DFT results

| formula | system | theory | Hirshfeld spin population on the OH group | Hirshfeld spin population on the CH group | Hirshfeld spin population on the CH3 group | Hirshfeld ρ_spin(O not bonded to H) |
|---|---|---|---|---|---|---|
| gaseous Htfac⁻ | doublet, anion of: trifluoroacetylacetone (enol) | ωB97X-D3(BJ) | 0.12 | 0.00 | 0.04 | 0.17 |